{"compound": "gas-phase dissociative electron attachment e⁻ + SiH(NMe2)2 → SiH(NMe2) + NMe2⁻", "method": "CCSD(T)//ωB97X-D3(BJ)", "remark": "not checked against measurements", "thermochemical reaction threshold ΔE(0 K) [eV]": 1.68}
{"compound": "polar dissociation of an isolated SiCl2(PH3) molecule to SiCl(PH3)⁺ and Cl⁻ by electron impact", "method": "r2SCAN-D4//ωB97X-D3(BJ)", "remark": "not checked against measurements", "thermochemical reaction threshold ΔE(0 K) [eV]": 7.27}